Q: What does DFT (PBEsol) give for C54-titanium disilicide (at a pressure of 6 GPa)?
A: The longest Si–X distance (X = first-shell neighbor) is 2.730 Å and the relative volume change is -3.607 %.

Q: What does DFT (PBEsol) give for Ge₂Ni₃PtSi₂ (space group Pm, no. 6) ((001) in-plane biaxial strain of +1.5%)?
A: The longest Si–X distance (X = first-shell neighbor) is 2.792 Å and the lattice strain perpendicular to the (001) planes is -1.638 %.